Calculations on the Vac_Ga (q = 0) defect (3-fold site) in hexagonal Ba2Sr3InGa5 (space group P-6m2) (supercell size: 33 atoms, reference: pure elements) with PET-OMat-S (machine-learned potential) yield an E_f of 1.46 eV. With DFT-LDA, we obtain for a (11-20) film of In3Te2 (about 9 Å thick, with Sc for the outermost In) a CBM depth below vacuum of 3.82 eV. Calculations on the (10-10) surface of Pb5CdS6 (space group P-3m1) (7.1 Å film) with r2SCAN meta-GGA yield a CBM depth below vacuum of 4.00 eV. Calculations on a (100)-oriented surface of orthorhombic CaHOF (space group Pmn21) (5.3 Å thick layer) with GGA-PBEsol yield a calculated smallest valence-to-conduction band gap at the same k-point of 3.715 eV. Calculations on HfZrTi2C2N2 (space group C2/m) with PET-OMat-S (machine-learned potential) yield a formation energy from the elements of -1.33 eV per atom. With HSE06 hybrid DFT, we obtain for the Al_i (q = 0) defect in triclinic CdAl2S3Se (space group P1) (35 atoms/cell) a calculated largest spacing between adjacent energy levels near the Fermi level of 1.203 eV, a calculated energy of the lowest unoccupied state relative to the highest occupied state of 0.701 eV, a net spin magnetization integrated over the cell of 1 μ_B and a largest atomic spin magnetic moment of 0.232 μ_B. Calculations on Te substituting for Se (site 2 of 4) in Li2ZnSnSe4 (space group Pc) (1 in 16) with GGA-PBEsol yield an energy of substitution of 0.61 eV. With HSEsol, we obtain for a (11-20)-oriented surface of rhombohedral Pb3Sn2Se2Te3 (space group R3m) (4.4 Å thick layer) an ionization potential of 5.07 eV. Calculations on a (110)-oriented surface of tetragonal NiAgAl2 (space group P4/mmm) (8.2 Å thick layer) with GGA-PBEsol yield an electron work function of 4.71 eV. Calculations on orthorhombic Mg3Au2Zn2 (space group Cmmm) with optPBE-vdW yield a formation energy from the elements of -0.36 eV per atom. Calculations on YPdGa2 (space group Cmcm) with DFT-LDA yield an electronic DOS in a window of about ±0.4 eV centered on the Fermi energy of 0.434 states/eV per atom. Calculations on the Ti_Co defect in Heusler FeCo2Ge (space group Fm-3m) (1 out of 16) with GGA-PBEsol (remark: doubtful) yield an energy of substitution of -0.36 eV.